Compound	System	Theory	Remark	Initial-state Ga 1s binding-energy shift (relative to its element's mean in the defect-free film) [eV]	Initial-state Ga 1s binding-energy shift (relative to the same atom without the defect) [eV]
non-crystalline In–Ga–Zn oxide with [In]:[Ga]:[Zn] = 2:3:1	Ga atom (bonded to 5 O; 2.78 Å from the defect) at interstitial H (charge +1; as a hydroxyl; nearest metals Ga at 2.4 Å, Ga at 2.5 Å, Ga at 2.8 Å, Ga at 2.8 Å and In at 3.2 Å)	r²SCAN	not checked against measurements; a learned potential made the glass; without the cell's charged background, about 0.2 eV higher per unit of positive charge; with the core hole its sign may differ	0.15	0.17
amorphous Ga2O3	Ga atom (with a share of the trapped electrons; neighbours O at 1.91, 1.93 and 2.10 Å; nearest metal Ga at 2.48 Å; 3.69 Å from the defect) at interstitial H (charge -1; as a hydroxyl; nearest metals Ga at 2.4 Å, Ga at 2.7 Å, Ga at 3.6 Å, Ga at 3.7 Å and Ga at 3.7 Å)	r²SCAN	not checked against measurements; a learned potential made the glass; metals trap two of the electrons, and in HSE06 such forms are almost never as stable as charge +1; without the cell's charged background, about 0.2 eV higher per unit of positive charge; with the core hole its sign may differ	-0.22	-0.35
amorphous InGaZnO$_4$ generated with a cooling rate of 270 K/ps	Ga atom (bonded to 5 O; 3.81 Å from the defect) at interstitial H (charge -1; as H on metal; nearest metals Ga at 1.6 Å, Ga at 2.2 Å, In at 2.2 Å, Ga at 2.8 Å and Zn at 3.0 Å)	r²SCAN	not checked against measurements; a learned potential made the glass; usually not the lowest form at this charge; without the cell's charged background, about 0.2 eV higher per unit of positive charge; with the core hole its sign may differ	-0.07	-0.11
amorphous In-Ga-Zn oxide (In:Ga:Zn = 2:1:1)	Ga atom (bonded to 4 O; 3.91 Å from the defect) at an O vacancy holding two H (charge +2; as one H on metal and a hydroxyl; the missing O was bonded to 4 In; nearest metals In at 2.0 Å, In at 2.3 Å, In at 2.4 Å, In at 2.7 Å and In at 3.6 Å)	r²SCAN	not checked against measurements; a learned potential made the glass; without the cell's charged background, about 0.2 eV higher per unit of positive charge; with the core hole its sign may differ	0.29	-0.06
amorphous oxide of In and Ga in the atomic ratio 1:1	Ga atom (bonded to 4 O; 3.83 Å from the defect) at interstitial H (charge -1; as H on metal; nearest metals In at 1.9 Å, In at 2.3 Å, In at 2.7 Å, In at 3.2 Å and Ga at 3.4 Å)	r²SCAN	not checked against measurements; a learned potential made the glass; usually not the lowest form at this charge; without the cell's charged background, about 0.2 eV higher per unit of positive charge; with the core hole its sign may differ	0.13	-0.06
amorphous Ga-Zn oxide (Ga:Zn = 1:1)	Ga atom (bonded to 3 O and 1 H; to 4 O without the defect; 1.49 Å from the defect) at an O vacancy holding one H (charge -1; as H on metal; the missing O was bonded to 2 Ga and 2 Zn; nearest metals Ga at 1.5 Å, Ga at 1.6 Å, Zn at 1.9 Å, Zn at 2.4 Å and Zn at 2.9 Å)	r²SCAN	not checked against measurements; a learned potential made the glass; metals trap two of the electrons, and in HSE06 such forms are almost never as stable as charge +1; without the cell's charged background, about 0.2 eV higher per unit of positive charge; with the core hole its sign may differ	-0.08	0.12
non-crystalline In–Ga–Zn oxide with [In]:[Ga]:[Zn] = 1:2:1	Ga atom (bonded to 5 O; 3.27 Å from the defect) at an O vacancy (charge +2; the missing O was bonded to 2 Ga and 1 Zn; nearest metals Zn at 2.1 Å, Ga at 2.7 Å, Ga at 2.9 Å, Ga at 3.3 Å and Ga at 3.3 Å)	r²SCAN	not checked against measurements; a learned potential made the glass; includes a lasting rearrangement of the glass; without the cell's charged background, about 0.2 eV higher per unit of positive charge; with the core hole its sign may differ	-0.16	-0.34
amorphous oxide of In and Ga in the atomic ratio 1:5	Ga atom (bonded to 5 O; 3.99 Å from the defect) at an O vacancy holding one H (charge +1; as H on metal; the missing O was bonded to 3 Ga; nearest metals Ga at 2.0 Å, Ga at 2.2 Å, Ga at 2.7 Å, Ga at 3.0 Å and Ga at 3.3 Å)	r²SCAN	not checked against measurements; a learned potential made the glass; includes a lasting rearrangement of the glass; without the cell's charged background, about 0.2 eV higher per unit of positive charge; with the core hole its sign may differ	0.09	0.23
non-crystalline In–Ga–Zn oxide with [In]:[Ga]:[Zn] = 1:4:1	Ga atom (bonded to 5 O; 3.53 Å from the defect) at interstitial H (charge +1; as a hydroxyl; nearest metals In at 2.4 Å, Ga at 2.5 Å, Ga at 2.6 Å, Ga at 2.8 Å and Ga at 3.0 Å)	r²SCAN	not checked against measurements; a learned potential made the glass; without the cell's charged background, about 0.2 eV higher per unit of positive charge; with the core hole its sign may differ	0.25	0.06
non-crystalline In–Ga–Zn oxide with [In]:[Ga]:[Zn] = 1:1:2	Ga atom (bonded to 4 O; 2.46 Å from the defect) at an O vacancy holding two H (charge +2; as one H on metal and a hydroxyl; the missing O was bonded to 3 In and 1 Zn; nearest metals Zn at 1.9 Å, In at 2.0 Å, In at 2.3 Å, In at 2.9 Å and Zn at 3.7 Å)	r²SCAN	not checked against measurements; a learned potential made the glass; without the cell's charged background, about 0.2 eV higher per unit of positive charge; with the core hole its sign may differ	0.12	0.19
amorphous In-Ga-Zn oxide (In:Ga:Zn = 2:1:2)	Ga atom (bonded to 4 O; 2.31 Å from the defect) at an O vacancy holding two H (charge +2; as one H on metal and a hydroxyl; the missing O was bonded to 2 In, 1 Ga and 1 Zn; nearest metals Zn at 1.9 Å, In at 2.2 Å, Ga at 2.4 Å, In at 2.6 Å and Zn at 3.2 Å)	r²SCAN	not checked against measurements; a learned potential made the glass; without the cell's charged background, about 0.2 eV higher per unit of positive charge; with the core hole its sign may differ	0.00	0.02